Computed values

compound, space group, system, theory, remark, result
monoclinic yttrium niobate, P21, under uniaxial strain of +0.75% in the [001] direction, DFT-PBEsol, -, "hole mass (harmonic mean over directions) 1.754 m_e; energy relative to the unstrained cell 0.346 meV/atom; uniaxial stress, positive in tension 1.264 GPa"
paraelectric SbSI, Pnma, -, r²SCAN+D3(BJ), doubtful, hole mass (harmonic mean over directions) 0.617 m_e
orthorhombic Al3LuLa2O9, Cmmm, -, DFT-r2SCAN, -, hole mass (harmonic mean over directions) 0.880 m_e
Ge2SeTe, Cm, -1% biaxial strain in the (010) plane, DFT (LDA), -, "hole mass (harmonic mean over directions) 0.087 m_e; energy relative to the unstrained cell 1.588 meV/atom; mean in-plane stress, positive in tension -1.131 GPa"